{"formula": "La2O3", "sg": "P42/mcm, no. 132", "xc": "DFT (LDA)", "calculated band gap [eV]": 1.1, "expt.": "La2O3 (P-3m1): band gap 6.0 eV (indirect, approximate)"}